Computed values

Within DFT (r2SCAN), monoclinic Zr3ZnIn intermetallic in P21/m is found to have an ε_2^inter(0.5 eV) of 66, an ε_2^inter(0.75 eV) of 51, an ε_2^inter(1 eV) of 36, an ε_2^inter(1.25 eV) of 28, an ε_2^inter(1.5 eV) of 24 and an ε_2^inter(2 eV) of 20.
Within DFT (r2SCAN), La5Ir3Ga2 in I213 is found to have an ε_2^inter(0.5 eV) of 76, an ε_2^inter(0.75 eV) of 36, an ε_2^inter(1 eV) of 23, an ε_2^inter(1.25 eV) of 19, an ε_2^inter(1.5 eV) of 20 and an ε_2^inter(2 eV) of 17.
Within DFT (r2SCAN), orthorhombic CaGeNRu2 in Cmcm is found to have an ε_2^inter(0.5 eV) of 53, an ε_2^inter(0.75 eV) of 35, an ε_2^inter(1 eV) of 23, an ε_2^inter(1.25 eV) of 19, an ε_2^inter(1.5 eV) of 21 and an ε_2^inter(2 eV) of 25.
Within DFT (r2SCAN), monoclinic nickel zinc silicide Ni4ZnSi in C2/m is found to have an ε_2^inter(3 eV) of 7.9 and an ε_2^inter(5 eV) of 7.0.
Ca2PtGa6 in P-3m1 was studied in DFT (r2SCAN), where its ε_2^inter(0.5 eV) equals 77, its ε_2^inter(0.75 eV) equals 57, its ε_2^inter(1 eV) equals 54, its ε_2^inter(1.25 eV) equals 43, its ε_2^inter(1.5 eV) equals 37 and its ε_2^inter(2 eV) equals 19.
Within DFT (r2SCAN), HfZrCuIn in P4mm is found to have an ε_2^inter(3 eV) of 13 and an ε_2^inter(5 eV) of 8.9.
Ni8Pt in I4/mmm was studied in DFT (r2SCAN), where its ε_2^inter(0.5 eV) equals 48, its ε_2^inter(0.75 eV) equals 30, its ε_2^inter(1 eV) equals 30, its ε_2^inter(1.25 eV) equals 36, its ε_2^inter(1.5 eV) equals 32 and its ε_2^inter(2 eV) equals 22.
tetragonal Pd3Cu2Ag intermetallic in P4/mmm was studied in DFT (r2SCAN), where its ε_2^inter(0.5 eV) equals 22, its ε_2^inter(0.75 eV) equals 23, its ε_2^inter(1 eV) equals 25, its ε_2^inter(1.25 eV) equals 22, its ε_2^inter(1.5 eV) equals 20 and its ε_2^inter(2 eV) equals 16.